Calculated properties

Calculations on YbPtIn2 [Cmcm, No. 63] with r2SCAN meta-GGA yield an average atomic basin volume of ytterbium from Bader analysis of 17.3 Å³, an average atomic basin volume of platinum from Bader analysis of 26.4 Å³ and an average atomic basin volume of indium from Bader analysis of 22.7 Å³.

Calculations on Co2CuAl3 [P4/mmm, No. 123] with r2SCAN meta-GGA yield a Co-3d N(EF) per eV per Co atom of 0.37, a Cu-3d N(EF) per eV per Cu atom of 0.058 and an Al-3p N(EF) per eV per Al atom of 0.14.

Calculations on NbWCrMn [F-43m, No. 216] with r2SCAN meta-GGA yield a real part of the dielectric function at 633 nm of -0.96 and an Im(ε) at 633 nm of 43.

With HSE06 hybrid DFT, we obtain for CsMgAlH6 [Imma] a calculated VBM–CBM gap of 4.6 eV.

With r2SCAN meta-GGA, we obtain for NaSrAsO4 [Pnma] a hole effective mass along [010] of 3.2 m0, a m*h,∥c of 18 m0 and a m*h,a of 21 m0.

Calculations on LaIn2GaBr6 [R3, No. 146] with r2SCAN+rVV10 yield a formation energy relative to the convex hull of 114 meV/atom, a cohesion energy of 3.38 eV/atom and a density of 4.27 g/cm³.

Calculations on Ni2Mn3W(PO4)6 [P1] with r2SCAN+U yield a me* of 2.30 m0.

Calculations on Y4GaGeTe2 [P2/m] with r2SCAN+rVV10 yield an average Y Bader charge of 1.68 e, an average Ga Bader charge of -1.87 e, an average Ge Bader charge of -2.06 e and an average Te Bader charge of -1.40 e.

Calculations on ZnMnSi4O10 [P4/ncc, No. 130] with r2SCAN+U shifted to the HSE06 gap yield a direct-transition absorption onset at α = 1 × 10⁴ cm⁻¹ of 5.66 eV, a calculated offset of the absorption onset above the band gap of 1.39 eV, a direct-transition absorption onset at α = 10 × 10⁴ cm⁻¹ of 7.30 eV, a 589 nm absorption coefficient due to k-conserving transitions of 0.00 per μm and an ideal solar conversion efficiency of a 0.5 micron thick PV cell without phonon-assisted absorption of 0.0 %.

With r2SCAN meta-GGA, we obtain for Rb2AcF6 [Immm, No. 71] an EFG tensor eigenvalue Vzz for Rb of -1.73 ×10²¹ V/m², a ηQ(Rb) of 0.32, a magnitude of e²qQ/h at the Rb site of 5.59 MHz, a highest Rb NQR frequency of 2.84 MHz, an EFG tensor eigenvalue Vzz for Ac of 55.5 ×10²¹ V/m² and a ηQ(Ac) of 0.10.

Calculations on CaBiCrO5 [Pbca, No. 61] with r2SCAN+U yield a modulus of the Cr atomic spin moment with SO coupling of 0.78 Bohr magnetons and a spin contribution to the total magnetic moment with SOC of 1.00 μB per formula unit.

With r2SCAN meta-GGA, we obtain for Ca3Pt4Ge4 [Immm, No. 71] a real part of the dielectric function at 633 nm of 2.5 and an Im(ε) at 633 nm of 15.